{"compound": "Pd2Si", "space_group": "P-62m", "system": "dissolved Na, rich limits set by the pure elements or spontaneous vacancies, ignoring other compounds", "method": "PBEsol on r²SCAN geometries", "remark": "the same calculation in r2SCAN missed its lab check", "equilibrium activation energy of diffusion by Pd vacancies, from its most stable site (Pd-rich) [eV]": 3.95, "equilibrium activation energy of diffusion by Pd vacancies, from its most stable site (Si-rich) [eV]": 1.81}